First-principles data

## ordered Cd0.25Zn0.5Hg0.25S (#82)
PET-MAD-S 1.6 (machine-learned potential) results
Hill-averaged shear modulus GH: 22.30 GPa
Young's modulus E in the Hill approximation: 60.11 GPa
elastic modulus C11: 84.66 GPa
elastic modulus C12: 58.01 GPa
elastic modulus C13: 57.07 GPa
elastic modulus C33: 79.54 GPa

## Fe4PtPd3 (#12)
EAM (force field) results
Hill-averaged shear modulus GH: 56.91 GPa
Young's modulus E in the Hill approximation: 154.3 GPa
Poisson's ratio (Voigt–Reuss–Hill average): 0.355
longitudinal sound speed in the polycrystalline material: 4.673 km s⁻¹
transverse wave speed cT in a polycrystalline solid: 2.213 km s⁻¹
elastic Debye temperature θD: 313.9 K